Calculated properties

compound, symmetry, method, remark, result, experimental value
Li4CrNbW2O12, P1, r2SCAN+U, -, incompressibility 135 GPa, -
ZrCo2, P63/mmc, DFT-r2SCAN, -, total magnetic moment per atom 0.77 μB/atom, -
Rh3SbTe5, Pnma, r2SCAN+rVV10, -, mass per unit volume 8.30 g/cm^3; formation energy with respect to competing phases 9 meV atom⁻¹; density of states at the Fermi level 0.28 per eV per atom, -
Ni3TlBiS2, R-3m, DFT-r2SCAN, -, mass per unit volume 8.85 g/cm^3; formation energy with respect to competing phases 15 meV atom⁻¹; cohesive energy 3.78 eV atom⁻¹; density of states at the Fermi level 0.50 per eV per atom, -
MnAu2Sn3, P3m1, DFT-r2SCAN, -, mass per unit volume 9.11 g/cm^3; formation energy with respect to competing phases 27 meV atom⁻¹; cohesive energy 3.46 eV atom⁻¹; density of states at the Fermi level 0.30 per eV per atom, -
Be3WN4, Pmn21, derived from r2SCAN and from AFQMC on cohesion (with the RPA's size correction), -, cohesive energy density (CED) by auxiliary-field QMC 0.65 eV/Å³, -
BaLa3O3, P4/nmm, DFT-r2SCAN, -, cell volume per atom 23.6 Å3/atom, -
SrCoPd, P21/m, DFT-r2SCAN, the magnetic order is undecided, largest atom-resolved magnetic moment 2.10 μB; μ_0M_s 0.35 T; spin polarization ratio at the Fermi energy (absolute value) 46 %; energy of the lowest non-ferromagnetic order relative to the ferromagnetic state 0.0 meV per magnetic atom, -
Ni3Ta7O19, P63/m, DFT-HSE06, -, computed Eg^dir 1.54 eV, -
Zn2TiMoN4, Pm, DFT-r2SCAN, -, formation energy -0.62 eV atom⁻¹, -
Cu2FeF6, Cmcm, r2SCAN+U, the magnetic order is undecided, total magnetic moment per atom 0.00 μB/atom, -
BF3, P21/c, r2SCAN+rVV10, -, mass per unit volume 2.26 g/cm^3; formation energy with respect to competing phases -1086 meV atom⁻¹; cohesive energy 5.22 eV atom⁻¹, "BF3 (phase not stated): density = 1.87 g/cm³ (143 K, solid, relative density)"